In2Ga2PSb3 in Amm2; DFT (PBEsol); formation energy referenced to the Amm2 phases of Ga<sub>4</sub>PSb<sub>3</sub> and In<sub>4</sub>PSb<sub>3</sub> 15.46 meV/atom